DFT results

Q: What does CHGNet 0.3.0 (machine-learned potential) give for Au2CrO2 in P-3m1 (+1% biaxial strain in the (0001) plane, other dimensions held) (remark: without LO-TO splitting)?
A: The highest zone-center phonon frequency is 404 cm-1.

Task: estimate the PBEsol result for Ca3AuAl3Si2 in P-62m.
Answer: theoretical band gap 0.00 eV

Task: estimate the MN12-SX result for ordered Zn<sub>0.5</sub>Hg<sub>0.5</sub>Se in P3m1.
Answer: theoretical band gap 0.58 eV

Task: estimate the PBEsol result for ordered Hf<sub>0.5</sub>Zr<sub>1.5</sub>Ni in P4mm (remark: without LO-TO splitting).
Answer: highest zone-center phonon frequency 222 cm-1